Computed values

With r²SCAN+SOC, we obtain for the (101) Ge2 Hf1 Ti2 surface (P4/mbm) (film thickness 12.2 Å) a calculated band gap of 0.00 eV.
With SCAN+rVV10, we obtain for Ga1 In1 S1 Se1 (Pmn21) (remark: doubtful: it includes the strain energy of another functional's geometry) a heat of formation of -0.61 eV atom⁻¹.
With rVV10, we obtain for Ta_Zr in Pt1 S6 Sn1 Zr1 (P3m1) (1 out of 4) (remark: doubtful) a total magnetic moment per cell of 0.103 μ_B and a largest atomic spin magnetic moment of 0.029 μ_B.
Calculations on V_Se^× in Ag2 Mg1 Se4 Ti1 (I-4) (32-atom cell, μi = μi(pure element)) with DFT-r2SCAN yield a formation energy E_f of 3.06 eV.
With r²SCAN+rVV10, we obtain for Rh3 Ti2 (I4/mmm) an electronic DOS in a window of about ±0.2 eV centered on the Fermi energy of 0.686 states/eV per atom.
Calculations on Hf_Fe in Fe1 Pt3 (P4/mmm) (1 out of 8) with r²SCAN+rVV10 yield an electronic DOS in a window of about ±0.4 eV centered on the Fermi energy of 0.667 states/eV per atom, a spin polarization ratio near the Fermi energy of -2.10 %, a total magnetic moment per cell of 5.248 μ_B and a largest atomic spin magnetic moment of 3.633 μ_B.
With DFT (LDA), we obtain for the (100) Ag2 Ca1 Zn2 surface (I4/mmm) (film thickness 8.3 Å) a WF of 3.96 eV.
With DFT-HSE06, we obtain for a neutral Mo vacancy (site 1 of 3) in TaMo2N3 (P-31m) (36-atom cell, from the pure elements) (remark: doubtful: it includes the strain energy of another functional's geometry) a formation energy E_f of 0.75 eV.
With r²SCAN+rVV10, we obtain for Mo_Nb in C4 Hf4 Nb1 (I4/m) (1 out of 4) an electronic DOS in a window of about ±0.4 eV centered on the Fermi energy of 0.386 states/eV per atom.
Calculations on In_Zr in monoclinic ZrO2 (1 out of 16) with r²SCAN+D3(BJ)-ATM yield a substitutional energy of 8.24 eV.
With DFT-r2SCAN, we obtain for Pb_Ge (next to 1 Al and 3 Ge) in Al1 Ge1 P1 (P3m1) (1 out of 8) a substitutional energy of 1.21 eV.
Calculations on O_N (site 2 of 3) in N5 Nb4 V1 (P-6m2) (1 out of 20) with DFT-PBEsol yield a substitutional energy of -1.09 eV.
Calculations on a (100) film of SrMnSi (about 10 Å thick (on the ordered crystal's own axes), with Ba for the outermost Sr) with DFT-r2SCAN yield a net magnetization of 0.91 μB per atom.
Calculations on the (100) C1 Nb1 Ti2 surface (C2/m) (film thickness 9.9 Å) with DFT-HSE06 yield a WF of 3.98 eV.
Calculations on the (100) tetragonal antiperovskite Cr3NAs surface (film thickness 5.3 Å) with DFT-PBEsol (remark: doubtful: the cells may be in different spin or electronic states, so their differences needn't come from the stated change) yield a WF of 3.77 eV.
Calculations on C1 Sc1 Y2 (C2/c) with DFT-PBEsol (remark: doubtful: it relaxed to a cell whose proportions differ from the given one's by over 8%) yield an electronic DOS in a window of about ±0.4 eV centered on the Fermi energy of 1.112 states/eV per atom, a GH of 36.49 GPa, a Young's modulus (Voigt–Reuss–Hill average) of 91.19 GPa, a maximum zone-centre phonon frequency ω_max of the modelled cell of 460.6 cm-1, a ΔE_mix vs. Immm Y3C and Immm Sc3C of 25.69 meV atom⁻¹ and a Voigt-Reuss-Hill Poisson ratio ν_VRH of 0.249.
With DFT-r2SCAN, we obtain for La1 O1 Se2 Te1 (P4/nmm) a volume per atom of 23.9 A^3/atom.
With DFT-PBEsol, we obtain for Ag3 Cu3 La2 Sr1 (P-62m) an electronic DOS in a window of about ±0.4 eV centered on the Fermi energy of 0.618 states/eV per atom and a ΔE_mix vs. P6/mmm SrLa2Cu6 and P6/mmm SrLa2Ag6 of 20.93 meV atom⁻¹.
With DFT-HSE06, we obtain for a slab cut parallel to the (10-10) plane of As2 S1 Sc3 (roughly 10 Å in thickness, a {211} face of the cubic parent, outermost scandium substituted with indium) a WF of 4.87 eV.
With MACE-MPA-0 (machine-learned potential), we obtain for the (11-20) C3 Si5 surface (P3m1) (film thickness 4.8 Å) a surface energy γ of 1.61 J m-2.
Calculations on Ge2Sb4STe7 (Pm) with r²SCAN+rVV10 yield an average interlayer spacing of 13.85 angstrom.
With r²SCAN+SOC, we obtain for I2 K1 Tl1 (R-3m) (remark: doubtful: it includes the strain energy of another functional's geometry) a heat of formation of -1.30 eV atom⁻¹.
Calculations on TiNbO4 (Pmma) with optB88-vdW yield an electronic DOS in a window of about ±0.4 eV centered on the Fermi energy of 0.495 states/eV per atom, a spin polarization ratio near the Fermi energy of 28.63 % and a largest atomic spin magnetic moment of 0.358 μ_B.
With WC, we obtain for SnSTe (Imma) an electronic DOS in a window of about ±0.4 eV centered on the Fermi energy of 0.259 states/eV per atom.